Compound  Symmetry  Method  Result
Ba2ScInS5  Cmc21  r²SCAN+rVV10  electron effective mass along [100] 0.36 m0; m$_{e}$* along c 0.66 m0; effective mass of electrons along the crystallographic b axis 2.0 m0
Ba6 S2 Se1 Te3  C2/m  r²SCAN+rVV10  hydrostatic pressure coefficient of the energy gap -54.0 meV/GPa; computed ∂E$_{g}$/∂(ln V) 2.03 eV; computed rate of change of the minimum vertical gap with the natural logarithm of volume 2.06 eV; hydrostatic bulk modulus 37.6 GPa
C$_{44}$H$_{32}$  P-1  r²SCAN+rVV10  effective electron mass along a direction 20° from [010] 0.59 m0; electron effective mass at 9° from the a axis 1.4 m0
wolframite-type NaScW$_{2}$O$_{8}$  -  r2SCAN meta-GGA  E$_{f}$ -2.7 eV per atom
ZnAu2I4  I-42m  r²SCAN+rVV10 shifted to the HSE06 gap  ordinary refractive index at 589 nm 2.71; refractive index at 589 nm for light polarized along c 2.55
In1 Ni1 Ti1 Zn1  F-43m  r2SCAN meta-GGA  occupation n_3d per Ti atom 3.1; barycentre of the filled part of the Ti 3d band referenced to the Fermi energy -2.12 eV; occupation n_3d per Ni atom 8.9; barycentre of the filled part of the Ni 3d band referenced to the Fermi energy -2.22 eV; occupation n_3d per Zn atom 9.9; barycentre of the filled part of the Zn 3d band referenced to the Fermi energy -8.26 eV
Cr5 Mo11  Pm  r2SCAN meta-GGA  average Bader volume per Mo atom 15.9 Å3; average Bader volume per Cr atom 12.3 Å3
As2 Ir1 La2 O2 Pd1  P-4m2  r2SCAN meta-GGA  La-site V$_{zz}$ 7.48 ×10²¹ V/m²; quadrupole asymmetry parameter for lanthanum 0.28; magnitude of the La quadrupole coupling constant 37.2 MHz; highest La NQR frequency 7.92 MHz; As-site V$_{zz}$ 2.56 ×10²¹ V/m²; quadrupole asymmetry parameter for arsenic 0.93